DFT results

With WC, we obtain for the Ti-Ag compound Ti4Ag3 (I4/mmm) (remark: doubtful: it includes the strain energy of another functional's geometry) a formation energy per atom of -0.08 eV/atom.
With MACE-MPA-0 (machine-learned potential), we obtain for cerium iridium cobalt silicide (CeIrCoSi2) (I-4m2) a formation energy per atom of -0.90 eV/atom.
Calculations on Sc2SbO2 (I4/mmm) with MS-B86bl yield a formation energy per atom of -2.53 eV/atom.
Calculations on the Nb-Ir-Ni-Al compound NbIrNiAl (P42/mmc) with SCAN (remark: doubtful: it includes the strain energy of another functional's geometry) yield a formation energy per atom of -0.59 eV/atom.
With PBEsol, we obtain for the Hf-Zr-Pt-Bi compound HfZr2Pt4Bi4 (I-42m) a formation energy per atom of -0.66 eV/atom.
Calculations on In6N4PAs (P3m1) with mBEEF yield a formation energy per atom of 0.07 eV/atom.
With PET-MAD-S 1.6 (machine-learned potential), we obtain for francium potassium scandium chloride (Fr2KScCl6) (Fm-3m) a formation energy per atom of -2.42 eV/atom.
With PBEsol, we obtain for KBa2O6Br (Fm-3m) a formation energy per atom of -1.51 eV/atom.
Calculations on sodium terbium oxide (NaTbO2) (R-3m) with r2SCAN yield a formation energy per atom of -3.09 eV/atom.
With MACE-MPA-0 (machine-learned potential), we obtain for cesium aluminum sulfide (CsAlS2) (R-3m) a formation energy per atom of -1.04 eV/atom.
Calculations on Mn3Pd4In (I4/mmm) with LDA (remark: not the ground state) yield a formation energy per atom of -0.10 eV/atom.
Calculations on 1T-TaSe2 (P-3m1) with RPA@r2SCAN yield a formation energy per atom of -0.87 eV/atom.
Calculations on Rb2SiSb2 (Ibam) with r2SCAN yield a formation energy per atom of -0.42 eV/atom.
With AM05, we obtain for titanium zirconium tungsten carbide (TiZrW2C4) (P2/m) (remark: doubtful: it includes the strain energy of another functional's geometry) a formation energy per atom of -0.45 eV/atom.
Calculations on the Hf-Ir-In compound HfIrIn5 (P4/mmm) with r2SCAN+D3(BJ)+SOC yield a formation energy per atom of -0.22 eV/atom.
With r2SCAN+D4, we obtain for strontium gold phosphide (Sr2AuP) (R3m) a formation energy per atom of -0.98 eV/atom.
Calculations on Ti4Ru (I4/m) with r2SCAN-L (remark: doubtful: it includes the strain energy of another functional's geometry) yield a formation energy per atom of -0.32 eV/atom.
Calculations on In2Ga2S3Se (R3m) with MS0 (remark: doubtful: it includes the strain energy of another functional's geometry) yield a formation energy per atom of -0.57 eV/atom.
With HSE06, we obtain for Ga3AlNAs3 (P3m1) (remark: doubtful: it includes the strain energy of another functional's geometry) a formation energy per atom of -0.27 eV/atom.
Calculations on the Pt-Ag-Cu-Al compound PtAgCuAl (Pmmm) with rev-vdW-DF2 yield a formation energy per atom of -0.36 eV/atom.
With HSE06, we obtain for calcium cadmium zinc silicide (CaCdZnSi2) (I-4m2) a formation energy per atom of -0.19 eV/atom.
With SG4, we obtain for the Ti-Ru compound Ti15Ru (Pm-3m) a formation energy per atom of -0.03 eV/atom.
With mBEEF, we obtain for Mn2Au3Al (P4mm) (remark: doubtful: it includes the strain energy of another functional's geometry) a formation energy per atom of -0.40 eV/atom.
With rSCAN, we obtain for the Ca-Ag-Al compound Ca2Ag5Al2 (P4/mmm) (remark: doubtful: it includes the strain energy of another functional's geometry) a formation energy per atom of -0.21 eV/atom.